Within rev-vdW-DF2//r2SCAN+rVV10, Si₂H₆ adsorbed on chlorinated m-HfO₂(-111) (2.3 nm⁻² terminal Cl, 6.9 nm⁻² bridging Cl) (associative (non-dissociative) adsorption at 0.76 nm⁻²) (remark: not checked against measurements) is found to have an electronic adsorption energy ΔE_ads, exothermic negative of -0.29 eV.
ZrCl₄ on Cl-functionalized α-cristobalite SiO₂(101) (4.9 Cl per nm²) (associative (non-dissociative) adsorption at 0.61 nm⁻²) was studied in RPBE-D3//r2SCAN+rVV10 (remark: not checked against measurements), where its electronic adsorption energy ΔE_ads, exothermic negative equals -0.26 eV.